Computed values

In2AlP3 (Imm2) was studied in HSE06 with spin-orbit coupling where it matters, at 300 K, where its HSE06 density-of-states hole mass mdh equals 0.63 m_0.
RaAgAuGeS4 (C2) (carriers: holes) was studied in HSE06 with spin-orbit coupling where it matters, at 300 K, where its HSE06 density-of-states hole mass mdh equals 0.51 m_0.